DFT results

formula & case & method & result \\
\hline
Si(111), with one H on each top Si atom, then modified (added HF: 2.6 per nm²) & recoil ejection of F from the surface, kick along the outward normal to the F atom, which has 1 F-Si bond to the surface and is outermost, 1.15 nm² cell at 0 K, one trajectory after a recoil of 4.881 eV, the departing fragment being the kicked atoms with any ligands that hung on them, less any that have broken away & r²SCAN molecular dynamics & height gained by the departing fragment at t = 7.88 fs 0.54 Å; height gained by the departing fragment at t = 16.75 fs 1.03 Å; height gained by the departing fragment at t = 33.25 fs 1.52 Å; height gained by the departing fragment at t = 55.75 fs 2.02 Å; height gained by the departing fragment at t = 142.75 fs 2.50 Å \\
monoclinic HfO2(-111), initially bare, with O replaced by 2 Br at 3.1 per nm² & recoil ejection of HfBr2 from the surface, 30.62 eV recoil along the outward surface normal applied to HfBr2 as a unit, bridging ligands included, 4 Hf-O and 3 Br-Hf surface bonds, Hf 2.50 Å beneath the topmost atom, 1.31 nm² supercell, T = 0 K, single MD trajectory, fragment taken as the kicked atoms with any ligands carried along, less any that detached & r²SCAN molecular dynamics & height gained by the departing fragment at t = 312.98 fs 6.52 Å \\